According to r²SCAN-D4/SMD//B3LYP-D4, the aqueous oxidation of the Si-Si bond of SiH(OSiH3)2-SiH3 (a cluster model of silicon's native oxide) by HO2⁻ (3 further explicit waters, etchant at 1 mol/L, multistep oxidation) (remark: this method missed its lab check; no saddle was found, so a constrained structure stands in for it; in ωB97M-V/SMD it lies below a neighboring minimum, so is no barrier from that side) has a relative Gibbs energy of TS1 (Si-O formation, 25 °C, separated reactants taken as zero) of 16.4 kJ mol⁻¹.

According to PBE0-D3(BJ)/SMD//B3LYP-D4, the aqueous cleavage of the Si-O bond of Si(OSi(OH)3)2(OH)-OSi(OH)3 (a cluster model of SiO2) by water (3 further explicit waters, in pure water, associative path) (remark: this method missed its lab check; in ωB97M-V/SMD it lies below a neighboring minimum, so is no barrier from that side) has a G(TS1) − G(separated reactants) for Si–O bond formation with H transfer at 25 °C of 67.2 kJ mol⁻¹.

At the PBE0-D3(BJ)/SMD//B3LYP-D4 level, the rupture of the Si–Br bond in SiH3-Br on reaction with F⁻ in aqueous medium (3 further explicit waters, etchant at 1 mol/L, associative path) (remark: this method missed its lab check; no saddle was found, so a constrained structure stands in for it; in ωB97M-V/SMD it lies below a neighboring minimum, so is no barrier from that side) shows a relative Gibbs energy of TS1 (Si-F formation, 25 °C, separated reactants taken as zero) of 29.0 kJ mol⁻¹.

According to PBE0-D3(BJ)/SMD//B3LYP-D4, the reaction of HBr with GaCl2(H2O)–SbH2 (model compound for GaSb) that cleaves the Ga–Sb linkage in aqueous solution (3 further explicit waters, etchant at 1 mol/L, its parts already together, a path on which the metal first binds the new group) (remark: this method missed its lab check; includes the metal's uptake of water; the metal may hold too few waters) has a relative Gibbs free energy of TS1 (Ga-Br bond making, Ga-O bond breaking, 25 °C, separated reactants = 0) of 34.6 kJ mol⁻¹, a Gibbs free energy at 25 °C of intermediate Int1 (after the metal binds a new ligand other than water, before bond cleavage) referenced to the infinitely separated reactants of -15.4 kJ mol⁻¹, a Gibbs free energy change from the isolated reactants to the second transition state (hydrogen transfer) at 25 °C of 55.1 kJ mol⁻¹, a second-intermediate free energy referenced to the free reactants (bond not yet broken, entering group other than water bonded to the metal, 25 °C) of 36.8 kJ mol⁻¹, a Gibbs free energy change from the isolated reactants to transition state 3 (gallium–antimony bond scission) at 25 °C of 56.3 kJ mol⁻¹ and a Gibbs free energy of the product complex relative to the separated reactants at 25 °C of -2.6 kJ mol⁻¹.

According to PBE0-D3(BJ)/SMD//B3LYP-D4, the aqueous cleavage of the Si-H bond of Si(GeH3)(SiH3)2-H (a cluster model of SiGe) by HF (3 further explicit waters, etchant at 1 mol/L, associative path) (remark: this method missed its lab check; in ωB97M-V/SMD it lies below a neighboring minimum, so is no barrier from that side) has a ΔG_TS1 vs. isolated reactants (Si–F bond making plus 2 H transfers, T = 25 °C) of 77.5 kJ mol⁻¹.

At the r²SCAN-D4/SMD//B3LYP-D4 level, the aqueous oxidation of the Si-Ge bond of SiH2(OH)-Ge(SiH3)3 (a cluster model of SiGe) by H2O2 (3 further explicit waters, etchant at 1 mol/L, multistep oxidation) (remark: this method missed its lab check; in ωB97M-V/SMD it lies below a neighboring minimum, so is no barrier from that side) shows a G(TS1) − G(separated reactants) for Si–O bond formation with H transfer at 25 °C of 55.0 kJ mol⁻¹ and a Gibbs free energy of TS2 (2 H transfers) relative to the separated reactants at 25 °C of 52.2 kJ mol⁻¹.

According to LC-ωPBE-D3(BJ)/SMD//B3LYP-D4, the reaction Ge(GeH3)F2-GeH3 + OH⁻ (Ge-Ge cleavage, aqueous, Ge cluster model) (3 further explicit waters, etchant at 1 mol/L, associative path) (remark: this method missed its lab check; no saddle was found, so a constrained structure stands in for it; in ωB97M-V/SMD it lies below a neighboring minimum, so is no barrier from that side) has a relative Gibbs energy of TS1 (Ge-O formation, 25 °C, separated reactants taken as zero) of 31.0 kJ mol⁻¹.

According to LC-ωPBE-D3(BJ)/SMD//B3LYP-D4, the aqueous cleavage of the Si-O bond of Si(OH)3-OSi(OH)3 (a cluster model of SiO2) by water (helped by F⁻) (3 further explicit waters, etchant at 1 mol/L, associative path) (remark: this method missed its lab check; in ωB97M-V/SMD it lies below a neighboring minimum, so is no barrier from that side) has a G(TS1) − G(separated reactants) for Si–O bond formation with H transfer at 25 °C of 55.8 kJ mol⁻¹.

At the ωB97M-V/C-PCM//B3LYP-D4 level, the aqueous cleavage of the Ge-Ge bond of GeH2(OH)-GeH3 (a cluster model of germanium) by HF2⁻ (3 further explicit waters, etchant at 1 mol/L, direct path with no adduct) (remark: this method missed its lab check; the vibrations don't confirm a saddle) shows a G(TS1) − G(separated reactants) for Ge-F formation and Ge-Ge cleavage at 25 °C of 123.3 kJ mol⁻¹.

According to ωB97M-V/SMD//B3LYP-D4, Si-H bond oxidation by H2O2 in water (SiGe cluster model Si(GeH3)(SiH3)(OH)-H) (3 further explicit waters, etchant at 1 mol/L, multistep oxidation) (remark: this method missed its lab check; in ωB97M-V/SMD it lies below a neighboring minimum, so is no barrier from that side) has a G(TS1) − G(separated reactants) for Si–O bond formation with H transfer at 25 °C of 71.0 kJ mol⁻¹.

According to r²SCAN-D4/SMD//B3LYP-D4, the aqueous oxidation of the Si-C bond of SiF3-CH3 (a cluster model of a low-k organosilicate) by HO2⁻ (3 further explicit waters, etchant at 1 mol/L, multistep oxidation) (remark: this method missed its lab check; no saddle was found, so a constrained structure stands in for it; in ωB97M-V/SMD it lies below a neighboring minimum, so is no barrier from that side; a structure keeps a stray imaginary mode) has a relative Gibbs energy of TS1 (Si-O formation, 25 °C, separated reactants taken as zero) of 19.1 kJ mol⁻¹.

According to LC-ωPBE-D3(BJ)/SMD//B3LYP-D4, the aqueous cleavage of the Si-O bond of Si(OSi(OH)3)F2-OSi(OH)3 (a cluster model of SiO2) by H3PO4 (3 further explicit waters, etchant at 1 mol/L, associative path) (remark: this method missed its lab check; in ωB97M-V/SMD it lies below a neighboring minimum, so is no barrier from that side) has a relative Gibbs energy of TS1 (Si-O formation, 25 °C, separated reactants taken as zero) of 18.1 kJ mol⁻¹.